C₂SiV [R3m, #160], (112̄0)-oriented surface, thickness t = 9.3 Å | GGA-PBE (remark: doubtful: it includes the strain energy of another functional's geometry) | surface formation energy 2.1 J/m2
fcc Ir [Fm-3m], (001) surface, 15.3 Å film | GGA-PBEsol | surface formation energy 3.3 J/m2
MnZn [Pm-3m], (110) surface, 6.2 Å film | GGA-PBEsol | surface formation energy 1.9 J/m2
CSi₂ [Imma, #74], (1 1 0)-oriented surface, thickness t = 11.3 Å | r²SCAN (remark: doubtful: it includes the strain energy of another functional's geometry) | surface formation energy 1.2 J/m2
AlInO₃ [C2/m, #12], (1 0 0)-oriented surface, thickness t = 12.8 Å | GGA-PBE | surface formation energy 0.4 J/m2
AlAs₃In₂ [Imm2, #44], (1 0 0)-oriented surface, thickness t = 6.3 Å | PBE+D3(BJ) (remark: doubtful: it includes the strain energy of another functional's geometry) | surface formation energy 0.8 J/m2
bcc Au, (1 1 1)-oriented surface, thickness t = 17.8 Å | PET-OMat-S (machine-learned potential) | surface formation energy 0.9 J/m2 [measured: Au (fcc, Fm-3m): mean surface energy 1.4 J/m² (solid surface tension)]
Al₂N₅Sc₃ [C2/m, #12], (1 0 0)-oriented surface, thickness t = 17.7 Å | MACE-MPA-0 (machine-learned potential) | surface formation energy 2.7 J/m2
cotunnite F₂Sr, (0 1 0)-oriented surface, thickness t = 5.7 Å | PET-MAD-S 1.6+D3(BJ) (machine-learned potential) | surface formation energy 0.9 J/m2 [measured: F2Sr (fluorite, Fm-3m): surface energy 0.42 J/m² (controlled cleavage)]
Hf₂N₃Nb [P3̄m1, #164], (101̄0)-oriented surface, thickness t = 11.0 Å | PET-OMat-S (machine-learned potential) | surface formation energy 2.1 J/m2
Ca3GaAl2Sb [Imm2], (100) surface, 8.6 Å film | LDA (remark: doubtful: it includes the strain energy of another functional's geometry) | surface formation energy 0.9 J/m2
InGa2Sb3 [I-4m2], (100) surface, 4.4 Å film | LDA (remark: doubtful: it includes the strain energy of another functional's geometry) | surface formation energy 0.5 J/m2
Ga₃InP₄ [Cm, #8], (0 1 0)-oriented surface, thickness t = 3.9 Å | MACE-MPA-0 (machine-learned potential) | surface formation energy 0.6 J/m2
LiSbTe2 [P-3m1], (10-10) surface, 11.1 Å film | PET-OMAD-S (machine-learned potential) | surface formation energy 0.3 J/m2
rock-salt InN, (1 1 0)-oriented surface, thickness t = 11.7 Å | LDA (remark: doubtful: it includes the strain energy of another functional's geometry) | surface formation energy 1.8 J/m2
Si₂TaTi [Immm, #71], (1 0 0)-oriented surface, thickness t = 5.4 Å | PET-OMat-S (machine-learned potential) | surface formation energy 1.9 J/m2
GeNiSi [F4̄3m, #216], (1 1 0)-oriented surface, thickness t = 5.9 Å | PET-OMat-S (machine-learned potential) | surface formation energy 1.0 J/m2
vacancy-ordered double perovskite Cs2TeCl6 [Fm-3m], (111) surface, 6.2 Å film | PET-MAD-S 1.6 (machine-learned potential) | surface formation energy 0.1 J/m2
AlCu₃In₂O₆ [C2/m, #12], (1 0 0)-oriented surface, thickness t = 7.1 Å | LDA (remark: doubtful: it includes the strain energy of another functional's geometry) | surface formation energy 2.1 J/m2
FeSb [P63/mmc], (11-20) surface, 4.0 Å film | GGA-PBE | surface formation energy 0.9 J/m2
Al2InGaO6 [P-3m1], (10-10) surface, 10.9 Å film | LDA | surface formation energy 1.4 J/m2
AsGaInP [P3m1, #156], (112̄0)-oriented surface, thickness t = 6.1 Å | SevenNet-0+D3(BJ) (machine-learned potential) | surface formation energy 0.7 J/m2
AlCoFe₂ [P4/mmm, #123], (1 1 0)-oriented surface, thickness t = 7.7 Å | EAM (force field) | surface formation energy 1.6 J/m2
Ta2O5 [Cmmm], (010) surface, 19.5 Å film | GGA-PBEsol | surface formation energy 0.7 J/m2